DFT results

1. In2Ga2AlAs3P2 [Cm]: AM05 computed band-gap energy 0.63 eV